First-principles data

Task: estimate the harmonic transition-state theory on optB88-vdW//rev-vdW-DF2 result for the reaction MoOBr2* → MoBr2* + O* on Mo(321) (remark: the same calculation in rev-vdW-DF2 missed its lab check on barriers; a pose with a barely broken bond is lower; further bonds break past the saddle).
Answer: decadic logarithm of the forward rate coefficient in s⁻¹ at 200 °C 10.1, decadic logarithm of the forward rate coefficient in s⁻¹ at 300 °C 10.6 and decadic logarithm of the forward rate coefficient in s⁻¹ at 400 °C 11.0

Q: What does transition-state theory on optB88-vdW//r2SCAN+rVV10 give for trichloro(cyclopentadienyl)hafnium adsorbed on a full inhibitor layer of acetylacetone (enol) (bound by Hacac → C5H7O2* + ½ H2; 2.7 per nm²) on clean tungsten (110) surface (1.48 nm² supercell, gas pressure 10 Pa) (remark: not checked against measurements; with estimated vibrations)?
A: The log10 θ$_{eq}$ of the intact molecule at 250 °C, neglecting reactions is -8.4.